{"formula": "Mo3Ru", "sg": "#11", "case": "at 6 GPa", "xc": "CHGNet 0.3.0 (machine-learned potential)", "remark": "doubtful: it relaxed to a cell whose proportions differ from the given one's by over 8%", "V/N [A^3/atom]": 15.1}